{"compound": "Ga vacancy near the GaN(0001)/Al2SiO5 interface", "system": "3.5 Å inside GaN from its Ga-polar (0001) interface with Al2SiO5 (interface 1), bonded to 4 N", "method": "TASK", "remark": "one site in one model; a metastable level in HSE06; includes a wider rearrangement of the stack; the same calculation in HSE06 missed its lab check", "transition level above valence band of GaN (+1/0) [eV]": 1.46}
{"compound": "V_N–H complex near the Si3N4/polar GaN interface", "system": "1.5 Å into amorphous Si3N4 from interface 1 (Ga face, (0001), of GaN)", "method": "r²SCAN", "remark": "one site in one model; the glass itself may hold the carrier; the passivant doesn't stay bonded at the defect; the defect moves or rebonds away from this site; the same calculation in HSE06 missed its lab check", "transition level above valence band of GaN (+2/0) [eV]": 0.95}